DFT results

When the initial uptake of SiH4 with no inhibitor on Si(100)-(2×1), with one Cl on each dimer atom versus amorphous SiO2 with 4.1 OH per nm² (precursor at 10 Pa) is calculated with transition-state theory on HSE06-D3(BJ)//r²SCAN+rVV10 (no better than guessing on published processes) (remark: r2SCAN+rVV10 missed its lab check on sticking probabilities; first steps on ideal surfaces, not a film's selectivity; one patch of a glass that a learned potential made; the limits are for a further step that takes 1 s or no time; the slab has a lower form; this approach missed its lab check on selectivity), the lower limit of the log10 uptake rate ratio (Cl-terminated Si/SiO₂) at 400 °C is -8.1, the lower limit of the log10 uptake rate ratio (Cl-terminated Si/SiO₂) at 500 °C is -8.7, the lower limit of the log10 uptake rate ratio (Cl-terminated Si/SiO₂) at 600 °C is -9.2, the upper bound of log₁₀ of the uptake rate on chlorine-terminated silicon relative to SiO₂ at 400 °C is -1.3, the upper bound of log₁₀ of the uptake rate on chlorine-terminated silicon relative to SiO₂ at 500 °C is -1.0 and the upper bound of log₁₀ of the uptake rate on chlorine-terminated silicon relative to SiO₂ at 600 °C is -0.8.